Within DD-RSH-CAM, Rh on Dy's site in cubic Dy2O3 (on the 8a site with 6 O neighbours at a mean 2.28 Å) is found to have a nearest-neighbor Rh-O distance (charge state +4) of 1.89 Å, a Rh off-site displacement, q = +4 of 0.00 Å, a nearest-neighbor Rh-O distance (charge state +2) of 1.96 Å, a Rh off-site displacement, q = +2 of 0.00 Å, a nearest-neighbor Rh-O distance (charge state +1) of 2.00 Å and a Rh off-site displacement, q = +1 of 0.00 Å.